## Sr2AlSbTe5 (Cmc21)
r2SCAN+rVV10 results
principal EFG component Vzz at the Al site: -1.03 ×10²¹ V/m²
quadrupole asymmetry parameter for aluminum: 0.63
size of the Al NMR quadrupolar coupling CQ: 3.65 MHz
highest zero-field quadrupole resonance frequency of the Al nuclei: 1.03 MHz
principal EFG component Vzz at the Sb site: -6.51 ×10²¹ V/m²
quadrupole asymmetry parameter for antimony: 0.15

## Ni9Al2Sn (No. 123)
r²SCAN results
principal EFG component Vzz at the Al site: 0.00 ×10²¹ V/m²
principal EFG component Vzz at the Sn site: 2.76 ×10²¹ V/m²
quadrupole asymmetry parameter for tin: 0.00

## Ba2SrTeO6 (No. 225)
r²SCAN results
principal EFG component Vzz at the Ba site: 0.00 ×10²¹ V/m²
principal EFG component Vzz at the Sr site: 0.00 ×10²¹ V/m²
principal EFG component Vzz at the Te site: 0.00 ×10²¹ V/m²
principal EFG component Vzz at the O site: 8.83 ×10²¹ V/m²
quadrupole asymmetry parameter for oxygen: 0.00
size of the O NMR quadrupolar coupling CQ: 5.47 MHz

## Ba3Rh2Zn (No. 14)
r²SCAN results
principal EFG component Vzz at the Zn site: -10.4 ×10²¹ V/m²
quadrupole asymmetry parameter for zinc: 0.09
size of the Zn NMR quadrupolar coupling CQ: 30.6 MHz
highest zero-field quadrupole resonance frequency of the Zn nuclei: 9.17 MHz